First-principles data

PBEsol run on V2Ti3N5 [No. 194] finished: E_form = -1.63 eV/atom
r2SCAN+rVV10 run on Sb4Te3 [No. 166] finished: E_form = -0.08 eV/atom
HSE06 run on Tl3CoO12H12 [No. 148] finished: theoretical bandgap energy = 2.88 eV
r²SCAN run on SnBa3Te [No. 62] finished: shear modulus G = 13 GPa, tensile modulus = 33 GPa